Simulation summary

Zn(C2H5)F adsorbed on Pt(111)
functional: rev-vdW-DF2
shortest bond from adsorbate Zn to surface Pt: 2.66 Å
shortest bond from adsorbate F to surface Pt: 2.17 Å
Zn-C bond length within the adsorbate: 1.98 Å
longest C-H bond length within the adsorbate: 1.11 Å
C-C bond length within the adsorbate: 1.52 Å
Zn-F bond length within the adsorbate: 1.96 Å

a-InGaO (In:Ga = 3:1), In atom (with a share of the trapped electrons; neighbours O at 2.03, 2.17 and 2.18 Å; nearest metal In at 3.10 Å; 1.5 Å from the defect) at an O vacancy (charge 0; the missing O was bonded to 4 In; nearest metals In at 1.5 Å, In at 2.2 Å, In at 2.2 Å, In at 2.5 Å and In at 3.7 Å)
functional: r²SCAN
remark: a learned potential made the glass
gain of s electrons in the atom's sphere (relative to the same atom without the defect): 0.13